Computed values

RbK3In4Pb2Sn2 (space group I4mm) by PBEsol -> ΔE_f -0.2 eV atom⁻¹
Cu1 P2 Y1 (space group I-4m2) by PBEsol -> ΔE_f -0.9 eV atom⁻¹
Ag2 Cu1 In1 (space group I4/mmm) by PET-OMat-S (machine-learned potential) -> ΔE_f 0.0 eV atom⁻¹
Y3ZrO (space group Pm-3m) by rSCAN -> ΔE_f -1.2 eV atom⁻¹
Mg2Cu3Sb (space group P-3m1) by PBEsol -> ΔE_f 0.0 eV atom⁻¹
Al1 Cu1 Ir1 Pd1 (space group F-43m) by WC -> ΔE_f -0.5 eV atom⁻¹
Cl6 Rb1 V1 (space group F-43m) by PBEsol -> ΔE_f -1.3 eV atom⁻¹
La2CuAu (space group Amm2) by HSE06 (remark: doubtful: it includes the strain energy of another functional's geometry) -> ΔE_f -0.5 eV atom⁻¹
KRbLi2S2 (space group P4mm) by r²SCAN -> ΔE_f -1.4 eV atom⁻¹
Ta2Co3Ru3 (space group Fmmm) by optPBE-vdW -> ΔE_f -0.2 eV atom⁻¹
SnHgSe2 (space group P63mc) by rev-vdW-DF2 -> ΔE_f -0.2 eV atom⁻¹
As1 Au1 Ca2 (space group Fm-3m) by RPA@r2SCAN -> ΔE_f -1.0 eV atom⁻¹